Computed values

[G0W0 from r2SCAN, before the exciton] tetragonal InGaTeO₆ (space group P4₂nm, no. 102): theoretical G0W0 band gap without excitonic effects = 3.27 eV